Calculated properties

- YPd2Pt [P42/mmc]: r2SCAN energy release (−ΔE) on reactive uptake of N₂ 0.84 eV per molecule, gravimetric N₂ uptake in the first step 0.7 %